Calculated properties

Cs2KPmCl6 (P21/c)
functional: r2SCAN+rVV10
number of 5p electrons per cesium atom in filled states: 6.0
centre of gravity of the occupied Cs 5p states with respect to the top of the valence band: -5.63 eV
number of 3p electrons per potassium atom in filled states: 6.0
centre of gravity of the occupied K 3p states with respect to the top of the valence band: -10.63 eV
number of 5d electrons per promethium atom in filled states: 1.6
number of 3p electrons per chlorine atom in filled states: 5.6

PdS2 (P21/c)
functional: r2SCAN+rVV10
number of 4d electrons per palladium atom in filled states: 8.9
centre of gravity of the occupied Pd 4d states with respect to the top of the valence band: -3.07 eV
number of 3p electrons per sulfur atom in filled states: 4.3
centre of gravity of the occupied S 3p states with respect to the top of the valence band: -4.39 eV